Simulation summary

Crystal  Space group  Case  Functional  Result
FeCo4Mn8  C2/m  pressure: 8 GPa  HISS  density of states within about 0.4 eV of the Fermi energy 0.196 states/eV per atom; spin polarization near the Fermi level 24.59 %; maximum local spin moment 3.821 Bohr magnetons
cabriite (Pd2CuSn)  -  pressure: 4 GPa  DFT-HSE06  density of states within about 0.4 eV of the Fermi energy 0.358 states/eV per atom
WPO4F  C2/c  (001) plane strained biaxially by +2%  r²SCAN-L  density of states within about 0.4 eV of the Fermi energy 0.714 states/eV per atom
Zn2SbFe3O8  R-3m  -  DFT-PBEsol  density of states within about 0.4 eV of the Fermi energy 0.450 states/eV per atom; spin polarization near the Fermi level -82.04 %; Voigt–Reuss–Hill shear modulus 55.90 GPa; Young's modulus (Voigt–Reuss–Hill average) 150.4 GPa; elastic stiffness coefficient c11 220.2 GPa; elastic stiffness coefficient c12 125.4 GPa